Calculated properties

* hydroxylated monoclinic HfO2(-111), with 2.3 terminal OH and 2.3 bridging OH per nm², reaction [C6H5N]H* + Ru(EtCp)2 → [C6H5N]Ru(EtCp)* + EtCpH (Ru(EtCp)2 = bis(ethylcyclopentadienyl)ruthenium) at a full inhibitor layer of aniline (bound by aniline + OH* → C6H6N* + H2O; 4.6 per nm²), 1.31 nm² cell, gas at 10 Pa: transition-state theory on HSE06-D3(BJ)//r2SCAN+rVV10 (remark: not checked against measurements; from a constrained structure, not a true saddle; with estimated vibrations) Arrhenius activation energy of the reaction from the adsorbed state (250 °C) 10.55 eV, log10 of the rate constant of the reaction from the adsorbed state in s⁻¹ (250 °C) -88.5, log10 of the reaction probability per collision (250 °C) -101.5